With r²SCAN, we obtain for the RhCo(112̄0) surface (P3̄m1) (7.8 Å slab) an average nearest-neighbour interatomic distance of 2.438 Å, a slab thickness between the outermost nuclei of 6.561 Å and a shortest nearest-neighbor distance of 2.294 Å.
Calculations on scandium-site tungsten (W_Sc) (next to 9 Ag and 1 Au) in Sc₂AuAg₃ (P4mm) (1 in every 8 substituted) with optB88-vdW (remark: doubtful: it includes the strain energy of another functional's geometry) yield a substitution energy E_sub of 3.7 eV.
Calculations on the (11-20) surface of PbSnTe2 (R-3m) (9.0 Å film) with DFT-LDA yield an ionization potential of 4.8 eV.
Calculations on iron-site cobalt (Co_Fe) (8-fold site) in Ti₃VFe₄ (P4/mmm) (1 in every 16 substituted) with PBEsol+DMFT yield a largest long-lived d-shell local moment in the paramagnetic state of 0.562 μB and a largest instantaneous d-electron local moment of 1.904 μB.
With PET-OMAD-S+D3(BJ) (machine-learned potential), we obtain for Cs₂Te₃ (Cmc2₁) a mean atomic volume of 39 Å³ per atom.
Calculations on a 2D form of ThOHCl (R3̄m) (2 ML) with rVV10 yield an ionization potential of 7.9 eV.
Calculations on a neutral zinc vacancy defect (Vac_Zn) in La₅Pd₅Zn₂ (C2/m) (calculated in a cell of 36 atoms) with r²SCAN yield an average DOS within approximately ±0.4 eV of the Fermi level of 0.653 states/eV per atom.
Calculations on a thin (101̄0)-oriented layer of Ca₆AuSb₂ (thickness ≈ 14 Å, indices referred to the ordered cell, Ba substituted for the outermost Ca) with r²SCAN yield a workfunction of 1.8 eV.
Calculations on a 2D form of Mo₂SSeTe₂ with r²SCAN (remark: doubtful) yield an ionization potential of 5.4 eV.
Calculations on the RuRh₄(001) surface (I4/m) (5.7 Å slab) with r²SCAN yield a workfunction of 4.9 eV.
With mBEEF, we obtain for LaSc₂Al₃ (P4/mmm) an average DOS within approximately ±0.2 eV of the Fermi level of 0.475 states/eV per atom.
Calculations on palladium-site iridium (Ir_Pd) in palladium ditelluride (P3̄m1) (11.1% Ir doping) with HSEsol yield an average DOS within approximately ±0.4 eV of the Fermi level of 0.364 states/eV per atom.
Calculations on gallium-site zinc (Zn_Ga) in AgCu₂GaS₄ (Pmn2₁) (1 in every 4 substituted) with HSEsol yield an average DOS within approximately ±0.4 eV of the Fermi level of 0.526 states/eV per atom.
With GGA-PBEsol, we obtain for Fe₄As₄Te₃Se (P1) an excess enthalpy over a mechanical mixture of P21/c FeAsTe and P21/c FeAsSe of 16.04 meV per atom.
With vdW-DF2, we obtain for nitrogen-site oxygen (O_N) (site 3 of 4) in Hf₂CN (Pmm2) (1 in every 8 substituted) (remark: doubtful: it includes the strain energy of another functional's geometry) a substitution energy E_sub of -1.7 eV.
Calculations on the SrCu₃Ge₂(110) surface (C2/m) (7.8 Å slab) with r2SCAN+D3(BJ)-ATM yield a calculated energy gap of 0.0 eV.